Crystal	System	Theory	Remark	Result
Si$_{3}$N$_{4}$(0001) (β phase, NH$_{2}$: 6.0 nm⁻², NH: 6.0 nm⁻²)	Ta atom (in C8H21N3Ta; bonded to 3 N, and to N of the surface) of the adsorbed product of the step N-Ta(NtBu)(NEt2)2* + NH3 → N-Ta(NtBu)(NH2)(NEt2)* + HNEt2 (earlier: Ta(NtBu)(NEt2)3 binds at N-H and loses NEt2 as HNEt2), at a coverage of 0.67/nm²	HSE06 ΔSCF on r2SCAN+rVV10 geometries	not checked against measurements; the product may have lower forms; less sure for a transition metal in a compound	core-level Ta 4f7/2 binding-energy shift (relative to Ta bonded to 4 N in gaseous Ta(NtBu)(NEt2)3) -0.41 eV
bare cubic TaN(100), distorted	surface Ta atom (bonded to 5 N, and to I of the adsorbate; 0.5 Å below the adsorbate-free surface's top heavy atom; one of 4 alike) beside intact adsorbed HfI4, coverage 0.65 per nm²	r2SCAN ΔSCF on r2SCAN+rVV10 geometries	its lab check passed, but had no case like this; the thin slab distorts; the surface is metastable, as it has a lower form; the slab is probably too thin, so it may be 0.4 eV off	ΔE$_{B}$(Ta 4f7/2) relative to the substrate line -0.22 eV; initial-state component of the Ta 4f7/2 binding energy shift with respect to the substrate line -0.27 eV; final-state contribution to the Ta 4f7/2 core-level shift relative to the substrate peak 0.05 eV